DFT results

HSE06 on r2SCAN geometries predicts that an H atom (neighbours Zn at 1.53 Å (which has 2 O); nearest O at 3.10 and 3.13 Å) at an O vacancy holding one H (charge -1; as H on metal; the missing O was bonded to 2 In and 1 Zn; nearest metals In at 1.4 Å, In at 2.4 Å, Zn at 2.6 Å, Ga at 3.1 Å and In at 3.7 Å) in amorphous InGaZnO4 of low density (4.75 g/cm³) (remark: such values missed their lab check, which had only other elements; a learned potential made the glass; metals trap two of the electrons, and in HSE06 such forms are almost never as stable as charge +1) has a C_Q (e²qQ/h) of ²H of 0.074 MHz and an electric-field-gradient (EFG) asymmetry η of 0.03.